Simulation summary

ε-In₂S₃, (112̄0) surface plane, 13.1 Å thick film / DFT (LDA) / VBM depth below vacuum 6.36 eV
RbNaCdO₂ [C2/c], (001) surface plane, 4.8 Å thick film / DFT-HSE06 / VBM depth below vacuum 3.42 eV
Al₂O₃ [P2₁/c], (010) surface plane, 12.0 Å thick film / DFT-HSE06 / VBM depth below vacuum 8.40 eV
Cs₂IrFCl₅ [I4mm], (100) surface plane, 7.1 Å thick film / DFT-r2SCAN / VBM depth below vacuum 6.11 eV
Ga₃TeSeS, two-dimensional (2D) nanosheet / HISS (remark: doubtful) / VBM depth below vacuum 6.00 eV
BaAuSbSe₃ [P2₁/m], (010) surface plane, 4.1 Å thick film / rev-vdW-DF2 / VBM depth below vacuum 5.02 eV
Ca₅As₄P₄ [C2/m], (010) surface plane, 6.0 Å thick film / DFT-HSE06 / VBM depth below vacuum 3.67 eV
ScPS₄, neutral vacancy on the sulfur sublattice (site 2 of 4) in a sheet, simulation box of 36 atoms / BEEF-vdW (remark: doubtful) / VBM depth below vacuum 6.33 eV
RbHgSbSe₃ [P2₁/c], (001) surface plane, 12.6 Å thick film / DFT-r2SCAN / VBM depth below vacuum 4.33 eV
CsRb2MgBr5 [Immm], (100) surface, 7.9 Å film / EV93 / VBM depth below vacuum 4.82 eV
Cs₄RuO₄ [I4/m], (100) surface plane, 8.5 Å thick film / HISS (remark: not the ground state) / VBM depth below vacuum 3.16 eV
NiAs-type BaO, (112̄0) surface plane, 3.7 Å thick film / DFT-HSE06 / VBM depth below vacuum 2.65 eV; vs measured: BaO (Fm-3m): ionisation energy 5 eV (photoemission threshold)
SrSiAs₂O₈ [C2/m], (100) surface plane, 3.9 Å thick film / DFT-PBEsol / VBM depth below vacuum 6.15 eV
Al₃AsSb₂ [I4̄m2], (100) surface plane, 10.6 Å thick film / PBEsol+D3 / VBM depth below vacuum 4.91 eV
GeAsSe, two-dimensional (2D) nanosheet / DFT-r2SCAN / VBM depth below vacuum 4.94 eV
IrSbAs [P2₁/c], (100) surface plane, 11.6 Å thick film / DFT-r2SCAN / VBM depth below vacuum 4.92 eV
PbSnSe₂, neutral lead-on-tin antisite in a sheet, simulation box of 36 atoms / DFT-HSE06 (remark: doubtful) / VBM depth below vacuum 6.06 eV
CsSnF₃ [Pnma], (010) surface plane, 9.0 Å thick film / DFT-r2SCAN / VBM depth below vacuum 5.53 eV
Al₂Se₃ [Imm2], (110) surface plane, 14.5 Å thick film / TASK / VBM depth below vacuum 6.70 eV
ZnInAsSe [R3m], (112̄0) surface plane, 8.3 Å thick film / r2SCAN+SOC / VBM depth below vacuum 5.52 eV
tetragonal TlS [I4/mcm], (101) surface plane, 10.2 Å thick film / DFT-PBEsol / VBM depth below vacuum 4.84 eV
PbTe2 [Pnnm], (010) surface, 11.8 Å film / BEEF-vdW / VBM depth below vacuum 4.40 eV
K2HgCl4 [C2/m], (001) surface, 6.9 Å film / DFT (LDA) / VBM depth below vacuum 5.98 eV
Pd2GeO6, As substituting for O (next to 2 Ge and 1 Pd) in a sheet, 1 in 30 / DFT-r2SCAN (remark: doubtful) / VBM depth below vacuum 7.19 eV